Crystal, Space group, Theory, Remark, Result
tetragonal ordered CdSe0.125Te0.875, P-4m2, PBEsol, -, hole effective mass (harmonic mean over directions) 0.134 mₑ; Voigt–Reuss–Hill shear modulus 14.26 GPa; Hill-averaged Young's modulus 38.48 GPa; single-crystal elastic constant C11 65.65 GPa; single-crystal elastic constant C12 25.36 GPa
tetragonal Cs4RbAgO2Te, P4/mmm, GAM, doubtful, hole effective mass (harmonic mean over directions) 1.796 mₑ
tetragonal Rb2CaMgAs2 (rubidium calcium magnesium arsenide), P-4m2, PBEsol, doubtful, hole effective mass (harmonic mean over directions) 1.737 mₑ
hexagonal KAlSi (potassium aluminum silicide), P-6m2, PBEsol, doubtful: the gap is so narrow that the bands may be inverted, hole effective mass (harmonic mean over directions) 0.446 mₑ